Simulation summary

LC-ωPBE-D3(BJ)/SMD//B3LYP-D4 predicts that breaking of the Si–O bond in the SiO2 model compound SiF3-OSiH3 by HF combined with H3PO4 under aqueous conditions (3 further explicit waters, etchant at 1 mol/L, its parts already together, associative path) (remark: this method missed its lab check) has a Gibbs energy of the first intermediate relative to the separated reactants (adduct, 25 °C) of -3.9 kJ/mol. LC-ωPBE-D3(BJ)/SMD//B3LYP-D4 predicts that H3PO4 attack on a SiF3-OSi(OSiH3)3 cluster representing SiO2 with Si–O bond rupture in aqueous medium (3 further explicit waters, etchant at 1 mol/L, associative path) (remark: this method missed its lab check) has a Gibbs energy of the first intermediate relative to the separated reactants (adduct, 25 °C) of 1.5 kJ/mol.